(1 2 1) boundary between antiphase domains offset by 1/2[1 -1 1] in CsCl-structure NiAl
functional: DFT (r2SCAN)
area-normalised excess volume: 0.15 Å
minimum Al–Al separation: 2.65 Å
minimum Al-Ni internuclear distance: 2.42 Å
minimum Ni–Ni separation: 2.55 Å

F-transfer step from adsorbed CH3F to the Rh(111) surface, CH3F* → CH3* + F*
functional: harmonic transition-state theory on rev-vdW-DF2
remark: this method missed its lab check on barriers; only an estimate, as no saddle converged
log10 of the forward rate coefficient in s⁻¹ at 200 °C: 2.1
log10 of the forward rate coefficient in s⁻¹ at 300 °C: 3.7
log10 of the forward rate coefficient in s⁻¹ at 400 °C: 4.8
log10 of the reverse rate constant in s⁻¹ at 300 °C, per site at unit coverages: 0.4
log10 of the reactive sticking probability at 300 °C: -8.8

H-transfer step from adsorbed SiH3F to the Mo(111) surface, SiH3F* → SiH2F* + H*
functional: rev-vdW-DF2
remark: this method missed its lab check; it probably has a faster way to split
forward barrier E_a,fwd, referenced to the adsorbed reactant: 0.03 eV
transition-state level on the energy profile, with the gas-phase reactant as zero: -1.45 eV

wurtzite GaN (space group P63mc), vacancy of Ga next to interstitial H, charge +1, spin 3/2, about Cs symmetry
functional: r²SCAN on HSE06 geometries
remark: a state with opposed spins is lower; the ground state is unsure
N↑ − N↓ summed over all Ga atoms: -0.05 electrons
N↑ − N↓ summed over all H atoms: 0.03 electrons
N↑ − N↓ summed over all N atoms: 3.01 electrons